First-principles data

| compound | space group | system | method | remark | result |
|---|---|---|---|---|---|
| zircon-type HfSiO₄ | - | germanium incorporated on the hafnium sublattice (GeHf), in its lowest form at each charge | HSEsol | not checked against measurements | transition level above valence band (0/-2) 4.13 eV; pressure coefficient of the transition level's height above the valence band (0/-2) 61 meV/GPa; pressure coefficient of the transition level's depth below the conduction band (0/-2) -39 meV/GPa |
| HfO2 | Pca21 | interstitial As | DD-RSH-CAM | a lower state may be missing; the guest may have taken a host atom's site; this method missed its lab check | transition level above valence band (-1/-3) 4.74 eV; transition level below conduction band (-1/-3) 2.37 eV |
| monoclinic ordered In₀.₁₂₅Al₀.₈₇₅N | Cm, no. 8 | silicon incorporated on the indium sublattice (SiIn), an ordered alloy | r2SCAN with HSE06 band edges + a hydrogenic model with r2SCAN's band mass | the host's gap may be too narrow; this method missed its lab check | transition level above valence band (+1/0) 4.48 eV; transition level below conduction band (+1/0) 0.05 eV |
| orthorhombic ordered Hf₀.₅Zr₀.₅O₂ | Cmmm, no. 65 | gallium incorporated on the zirconium sublattice (GaZr) | DD-RSH-CAM | this method missed its lab check | transition level above valence band (+3/-1) 1.72 eV; transition level below conduction band (+3/-1) 4.74 eV |
| beta-Si₃N₄ | - | gold incorporated on the silicon sublattice (AuSi), net spin 1 μB at charge 0 and 0 μB at charge -1 | r²SCAN | the spin is unsure; this method missed its lab check | transition level above valence band (0/-1) 0.84 eV; transition level below conduction band (0/-1) 4.14 eV |
| Ga_Sn in free-standing monolayer 1T-SnSe₂ | - | - | dielectric-dependent range-separated hybrid r2SCAN | such values missed their lab check | transition level above valence band (+2/+1) 0.54 eV; transition level below conduction band (+2/+1) 1.83 eV; transition level relative to the vacuum level (+2/+1) -6.51 eV; transition level above valence band (+1/-1) 1.14 eV; transition level below conduction band (+1/-1) 1.22 eV; transition level relative to the vacuum level (+1/-1) -5.90 eV |
| N on O's site in amorphous InGaZnO4 | - | at an O site originally bonded to Zn at 1.97 Å, In at 2.06 Å, In at 2.20 Å, In at 2.21 Å | r²SCAN | a learned potential made the glass; not checked against measurements, and a related check on crystals missed; one site in one model | transition level above valence band (+1/-1) 0.08 eV |
| zinc-blende GaAs | F-43m | Si on Ga's site next to a vacancy of As, net spin 1 μB at charge +1 and 0 μB at charge 0 | HSE | one charge is never the lowest (negative U) | transition level above valence band (+1/0) 0.28 eV; transition level below conduction band (+1/0) 1.06 eV |
| zincblende ZnSe | F4̄3m, no. 216 | interstitial boron (Bᵢ) | G0W0 from r2SCAN + r2SCAN relaxation energies | a lower state may be missing; an unsure finite-size correction; the host's gap may be too narrow; not converged with the cell's size; not checked against measurements | transition level above valence band (+3/+1) 1.02 eV |
| zinc-blende AlAs | F-43m | vacancy of As, in its lowest form at each charge | r²SCAN | not checked against measurements | transition level above valence band (+1/-1) 1.11 eV; pressure coefficient of the transition level's height above the valence band (+1/-1) -41 meV/GPa; pressure coefficient of the transition level's depth below the conduction band (+1/-1) 21 meV/GPa |
| monoclinic As₂Se₃ | C2/m, no. 12 | interstitial tungsten (Wᵢ) | DD-RSH-CAM | a lower state may be missing; spin-orbit coupling matters here, and is left out; less sure for a partly filled d or f shell; a charge may not be stable; this method missed its lab check | transition level above valence band (+2/+1) 0.55 eV; transition level below conduction band (+2/+1) 0.38 eV; transition level above valence band (+1/0) 0.57 eV; transition level below conduction band (+1/0) 0.37 eV; transition level above valence band (0/-2) 0.92 eV; transition level below conduction band (0/-2) 0.01 eV |
| In_S defect in a free-standing 2H-WS₂ monolayer | - | - | rev-vdW-DF2 | such values missed their lab check | transition level above valence band (+1/0) 0.62 eV; transition level below conduction band (+1/0) 1.25 eV; transition level relative to the vacuum level (+1/0) -5.31 eV; transition level above valence band (0/-1) 1.70 eV; transition level below conduction band (0/-1) 0.17 eV; transition level relative to the vacuum level (0/-1) -4.23 eV |